Simulation summary

When the reaction O-H* + WF6 → O-WF5* + HF (first ligand exchange) on amorphous SiO2 with 4.1 × 10¹⁴ OH groups/cm² (1.45 nm² cell) is calculated with r2SCAN+rVV10 (remark: one patch of a glass that a learned potential made), the calculated thin-slab band gap with surface states for the starting surface is 6.20 eV and the calculated thin-slab band gap including surface states after the reaction and removal of any gaseous product is 3.00 eV.
We ran HSE06-D3(BJ)//r2SCAN+rVV10 on the etch step (*Si)GeH2(OH) → *SiH + GeH(OH)(g) (GeH(OH) leaving) on Si(111):H (1 H per top Si) (1.15 nm² cell) (remark: its k-points omit Γ, so the gap may be too wide) and found that its calculated electronic band gap of the thin slab prior to the step, with surface states included is 1.85 eV, its highest occupied orbital energy of the initial slab on the absolute vacuum scale is -5.58 eV, its position of the slab's lowest empty level prior to reaction, with the vacuum level set to zero is -3.73 eV, its calculated E_gap (thin slab, incl. surface states, TS) is 1.82 eV, its calculated thin-slab band gap including surface states after the reaction step and removal of any gaseous product is 1.85 eV and its position of the slab's highest occupied electronic level after the step and loss of any gaseous product (vacuum level set to zero) is -5.27 eV.
We ran HSE06-D3(BJ)//r2SCAN+rVV10 on the etch step (*N)3Si(NH2) + H2O(g) → (*N)3Si(OH) + NH3(g) (H2O replacing NH2) on β-Si3N4(10-10) slab capped with 4.5 NH2/nm² and 4.5 NH/nm² (1.32 nm² cell) and found that its calculated electronic band gap of the thin slab prior to the step, with surface states included is 4.67 eV, its highest occupied orbital energy of the initial slab on the absolute vacuum scale is -5.52 eV, its position of the slab's lowest empty level prior to reaction, with the vacuum level set to zero is -0.85 eV, its calculated thin-slab band gap including surface states after the reaction step and removal of any gaseous product is 4.66 eV, its position of the slab's highest occupied electronic level after the step and loss of any gaseous product (vacuum level set to zero) is -5.54 eV and its lowest unoccupied energy level of the slab relative to vacuum after the reaction step and removal of any gaseous product is -0.88 eV.
We ran HSE06-D3(BJ)//r2SCAN+rVV10 on the etch step HCl(g) → Cl (on 1 In) + H (on 1 O) (HCl splitting its H-Cl bond, starting over In and O) on hydroxylated bixbyite In2O3(111), with 3.4 bridging OH per nm² (1.78 nm² cell) and found that its calculated electronic band gap of the thin slab prior to the step, with surface states included is 2.70 eV, its highest occupied orbital energy of the initial slab on the absolute vacuum scale is -6.47 eV, its position of the slab's lowest empty level prior to reaction, with the vacuum level set to zero is -3.77 eV and its calculated thin-slab energy gap with the products still on the surface, taking surface states into account is 2.68 eV.